r2SCAN ΔSCF on r2SCAN+rVV10 geometries predicts that an O atom (in CO2; bonded to C) of reacted CO2 (inserted into a surface Si-Si bond) on Si(100)-2×1 surface saturated with H–Si–Si–NH₂ dimers, all oriented the same way within a row (coverage 0.85 per nm²) (remark: not checked against measurements; other products may be lower) has an initial-state term of ΔE_B(O 1s) relative to O attached to C in CO₂ gas of -2.72 eV.

r2SCAN ΔSCF on r2SCAN+rVV10 geometries predicts that an O atom (bonded to C, and to Al of the surface; O-C 1.17 Å, O-surface Al 2.05 Å; one of 2 alike) of intact adsorbed dicobalt hexacarbonyl tert-butylacetylene on bare α-Al2O3(0001) (coverage 0.73 per nm²) (remark: not checked against measurements; a bond of the surface opens) has an initial-state part of the O 1s shift (relative to O bonded to C in gaseous CCTBA) of 1.23 eV.

PBEsol ΔSCF on HSE06 geometries predicts that an O atom (bonded to 2 Si at 1.65 to 1.66 Å with an angle of 144°; 5.8 Å from the defect's centre; 0.1 Å into the Si0.75Ge0.25 from the Si0.75Ge0.25/SiO2 interface at the channel's upper face) at interstitial H (charge 0; spin moment 1 μB; 1.4 Å into the amorphous SiO2 from the Si0.75Ge0.25/SiO2 interface at the channel's upper face) in a stack of HfO₂/SiO₂ gate stack on Si₀.₇₅Ge₀.₂₅(001) biaxially strained to Si (remark: atoms' shifts narrowly missed their lab check; one small model of the interface; the alloy is an ordered stand-in; includes this model's interface dipole) has a ΔE_IS(O 1s) relative to the mean line in defect-free amorphous SiO₂ on the channel's upper face of 0.06 eV and a final-state (core-hole screening) term of the O 1s binding-energy shift relative to the average line in the amorphous SiO₂ on the channel's top face without the defect of -1.09 eV.

r2SCAN ΔSCF on r2SCAN+rVV10 geometries predicts that a surface O atom (bonded to H and 2 La; accepting an H bond from O; 0.1 Å below the adsorbate-free surface's top heavy atom) beside reacted SiH2I2 (split into H2ISi (on O) and I (on La)) on hydroxylated hexagonal La2O3(0001), with 10.0 OH per nm² (coverage 0.83 per nm²) (remark: its lab check passed, but had no case like this; one of several forms of this termination; the surface is metastable, as it has a lower form; the substrate's O line converged slowly; other products may be lower) has an O 1s CLS in the initial-state approximation, relative to the substrate peak of 0.98 eV.